First-principles data

r²SCAN predicts that the (31-43) twin boundary in hcp Re has a shortest Re-Re distance of 2.48 Å.